Calculated properties

With DFT (LDA), we obtain for a free-standing 2D crystal of ordered Zr0.5Ti0.5SeTe (P2/m, No. 10) (2-layer) a cleavage energy of 0.27 J m-2. Calculations on a free-standing 2D crystal of MgB2F8 (C2/m, No. 12) (2-layer) with HSE06+D3 (remark: doubtful) yield a cleavage energy of 0.25 J m-2. Calculations on a free-standing 2D crystal of TeSe2 (C2, No. 5) (3-layer) with rVV10 yield a cleavage energy of 0.53 J m-2. Calculations on a free-standing 2D crystal of Sn2O3 (C2/m, No. 12) (2-layer) with DFT (LDA) yield a cleavage energy of 0.55 J m-2.